Compound	Symmetry	Functional	Result
Rb4YbI6	R-3c	r²SCAN+rVV10	K/G 1.70; longitudinal elastic wave velocity (v<sub>l</sub>) 2.33 km/s; transverse acoustic velocity 1.34 km/s; average sound speed v<sub>avg</sub> 1.49 km/s; T<sub>Debye</sub> 125 K; minimum lattice thermal conductivity κ<sub>min</sub> 0.22 W/m·K
Mg<sub>2</sub>Rh<sub>5</sub>B<sub>2</sub>Sb	P4/mbm	DFT-r2SCAN	zz component of the Mg electric-field-gradient tensor in its principal axis system 0.69 ×10²¹ V/m²; EFG asymmetry parameter η at the Mg site 0.03; magnitude of C<sub>Q</sub>(Mg) 3.34 MHz; highest ν<sub>NQR</sub>(Mg) 1.00 MHz; zz component of the B electric-field-gradient tensor in its principal axis system -0.40 ×10²¹ V/m²; EFG asymmetry parameter η at the B site 0.83